{"compound": "SiO2 film on the Si(001) substrate in model 2", "system": "interstitial H (charge +1; 0.3 Å into the Si from the interface; nearest its centre are H at 0.0 Å, Si at 1.7 Å and Si at 1.7 Å) in a stack", "method": "PBEsol on HSE06 geometries", "remark": "atoms' shifts narrowly missed their lab check; one small model of the interface", "defect-induced Si 2p core-level binding energy shift (initial-state approximation, single atom at 1.7 Å from the defect centre, lower-valued of 2 groups there) [eV]": 0.94, "initial-state Si 2p BE shift due to the defect for the atom with the higher of 2 distinct values 1.7 Å from its center [eV]": 1.02, "defect-induced initial-state O 1s binding-energy shift averaged over 2 atoms 2.6 Å from the defect center [eV]": 0.80, "defect-induced Si 2p core-level binding-energy shift without final-state effects, for an individual atom 2.9 Å from the defect centre [eV]": 0.40, "defect-induced initial-state O 1s binding-energy shift averaged over 2 atoms 3.0 Å from the defect center [eV]": 0.40, "defect-induced Si 2p core-level binding-energy shift without final-state effects, for an individual atom 3.1 Å from the defect centre [eV]": 0.60}